Computed values

crystal  space group  theory  result
Ba$_{2}$PaPdS$_{5}$  Cmc2$_{1}$  r²SCAN+rVV10  formation energy from the elements -1.85 eV/atom
Ni$_{4}$Sn$_{10}$Yb$_{5}$  P4/mbm  r²SCAN  5d-projected local density of states at the Fermi level per eV per ytterbium atom 0.39; 4f-projected local density of states at the Fermi level per eV per ytterbium atom 1.35; 3d-projected local density of states at the Fermi level per eV per nickel atom 0.41; 5s-projected local density of states at the Fermi level per eV per tin atom 0.047; 5p-projected local density of states at the Fermi level per eV per tin atom 0.29
Sr2RhTeO6  C2/m  HSE  maximum magnitude of the atomic-sphere moment μ(Rh) 0.67 μ_B
CuNpS$_{3}$Tl  Cmcm  r²SCAN  mean atoms-in-molecules (AIM) charge on Tl 0.68 e; mean atoms-in-molecules (AIM) charge on Cu 0.46 e; mean atoms-in-molecules (AIM) charge on Np 1.99 e; mean atoms-in-molecules (AIM) charge on S -1.04 e
Sr2ScPt7P3  I-4m2  r²SCAN  mean atoms-in-molecules (AIM) charge on Sr 1.42 e; mean atoms-in-molecules (AIM) charge on Sc 1.75 e; mean atoms-in-molecules (AIM) charge on Pt -0.58 e; mean atoms-in-molecules (AIM) charge on P -0.18 e
Sc2HfZrN4  P2/m  r²SCAN  elastic constant C$_{44}$ 183 GPa; elastic constant C$_{55}$ 182 GPa; elastic constant C$_{66}$ 181 GPa; elastic constant C$_{15}$ -9.7 GPa; elastic constant C$_{25}$ 10.1 GPa; elastic constant C$_{35}$ 0.2 GPa
Rh$_{3}$Zn$_{2}$Zr$_{3}$  P6$_{3}$/mcm  r²SCAN  width of the energy range where the principal components of Re ε differ in sign 0.00 eV; avg. Im ε$_{inter}$ for λ from 800 to 2500 nm 56
Al$_{2}$La$_{2}$Zn$_{15}$  R-3m  r²SCAN  unscreened Drude plasma energy 4.08 eV; lowest of the three principal unscreened plasma energies 3.82 eV; lowest bulk plasmon energy 12.60 eV; −ε$_{1}$/ε$_{2}$ at 633 nm 0.11; α$_{s}$ (opaque sample) 33 %; luminous transmittance of a 10 nm thick film 10 %